Simulation summary

compound	space group	system	method	remark	result
diamond cubic silicon	Fd-3m	vacancy–selenium defect pair (VSi–SeSi), charge +1, spin 1/2, about Cs symmetry, nucleus: Si with 4 Si at 2.35 to 2.36 Å, 5.89 Å from the atom with the most spin	DD-PBE0 on HSE06 geometries	the isotropic part lacks core polarization	²⁹Si a_iso -11.2 MHz; axial component b of the ²⁹Si hyperfine tensor (A∥ = a + 2b) -1.81 MHz
the reaction SiClN(CH3)2* → N(CH3)2* + SiCl* on Si-terminated hexagonal MoSi2(10-11)	-	-	harmonic transition-state theory on rev-vdW-DF2	this method missed its lab check on barriers; the surface itself rearranges	decadic logarithm of the forward rate coefficient in s⁻¹ at 200 °C 8.4; decadic logarithm of the forward rate coefficient in s⁻¹ at 300 °C 9.2; decadic logarithm of the forward rate coefficient in s⁻¹ at 400 °C 9.8; log10 of the site-normalized backward rate constant in s⁻¹ at unit coverages, 300 °C 8.3
indium gallium zinc oxide (ZnInGaO₄)	R3m	vacant Ga lattice site, ordered approximant, net defect charge -3 e, 1×10²⁶ defects/m³, e-ph scattering omitted	HSE06 (partly with r²SCAN force constants) + T-matrix and Boltzmann transport	the same calculation in r2SCAN missed its lab check on dopants that give free carriers; the defect's scattering is probably a little low; the real, disordered material conducts heat much less well; a lower structure may have been missed; this charge state may not be the stable one	⟨τph-def⁻¹⟩ at 0.5 THz 0.10 ns⁻¹; ⟨τph-def⁻¹⟩ at 1 THz 1.5 ns⁻¹; ⟨τph-def⁻¹⟩ at 1.5 THz 8.3 ns⁻¹; ⟨τph-def⁻¹⟩ at 2 THz 49 ns⁻¹; ⟨τph-def⁻¹⟩ at 3 THz 81 ns⁻¹; ⟨τph-def⁻¹⟩ at 4 THz 98 ns⁻¹
gas-phase dissociative ionization e⁻ + ZnCl(acac) → ZnCl⁺ + acac + 2 e⁻	-	acac: acetylacetonato	r²SCAN-D4//ωB97X-D3(BJ)	not checked against measurements	thermochemical reaction threshold ΔE(0 K) 13.20 eV